Computed values

formula & symmetry & method & volume [Å³/atom] \\
\hline
NaCeP4O12 & P21/c & r2SCAN+U & 13.3 \\
Sc3Ni7P4 & C2/m & DFT (r2SCAN) & 12.6 \\